First-principles data

Na$_{4}$HgP$_{2}$ (R$\bar{3}$m), (11$\bar{2}$0) facet, d$_{slab}$ = 12.4 Å / HSE06@PBE / theoretical direct gap E$_{g}$,dir 1.320 eV
MgInBr$_{3}$ (Pnma), (010) facet, d$_{slab}$ = 3.9 Å / HSE06 / theoretical direct gap E$_{g}$,dir 4.332 eV
MgCN$_{2}$ (I$\bar{4}$2d) / HISS / theoretical direct gap E$_{g}$,dir 6.322 eV
Mg$_{2}$CdSe$_{2}$Te (Cmc2$_{1}$) / HSEsol / theoretical direct gap E$_{g}$,dir 2.643 eV
Rb$_{2}$PoCl$_{6}$ (I4/m), (101) facet, d$_{slab}$ = 17.9 Å / BEEF-vdW / theoretical direct gap E$_{g}$,dir 3.620 eV
SnGe$_{2}$ (I4$_{1}$/amd), (001) facet, H-terminated 13.5 Å slab / HSE06 / theoretical direct gap E$_{g}$,dir 0.830 eV
La$_{2}$AgP$_{2}$O (C2/m), (110) facet, d$_{slab}$ = 8.0 Å / HISS+SOC / theoretical direct gap E$_{g}$,dir 1.470 eV
Bi$_{2}$Sb$_{2}$S$_{3}$Te$_{3}$ (P2/m) / HSE06+D3 / theoretical direct gap E$_{g}$,dir 0.435 eV
Ag$_{3}$AsS$_{4}$ (Pmn2$_{1}$), (100) facet, d$_{slab}$ = 11.6 Å / MS0 / theoretical direct gap E$_{g}$,dir 1.540 eV
LaBiO$_{3}$ (P2$_{1}$/c), (010) facet, d$_{slab}$ = 9.5 Å / HSE06 / theoretical direct gap E$_{g}$,dir 3.754 eV
CaY2Se4 (Imma), (110) surface, 8.7 Å film / MS1 / theoretical direct gap E$_{g}$,dir 2.129 eV
ordered Ba$_{0.5}$Sr$_{0.5}$Te (R3m) / HSE06 / theoretical direct gap E$_{g}$,dir 2.968 eV / hole effective mass (harmonic mean over directions) 0.378 m₀
SrScAgSSe$_{2}$ (Cmcm), (110) facet, d$_{slab}$ = 3.8 Å / HSE06 / theoretical direct gap E$_{g}$,dir 1.950 eV
KScSe$_{2}$ (R$\bar{3}$m), (11$\bar{2}$0) facet, d$_{slab}$ = 3.9 Å / GGA-PBEsol / theoretical direct gap E$_{g}$,dir 2.357 eV
MgCd$_{2}$SSe$_{2}$ (Cmc2$_{1}$), (010) facet, d$_{slab}$ = 3.6 Å / GGA-PBEsol / theoretical direct gap E$_{g}$,dir 2.270 eV
PbCdBr$_{2}$I$_{2}$ (C2/m) / HSE06+D3(BJ) / theoretical direct gap E$_{g}$,dir 3.702 eV / hole effective mass (harmonic mean over directions) 0.800 m₀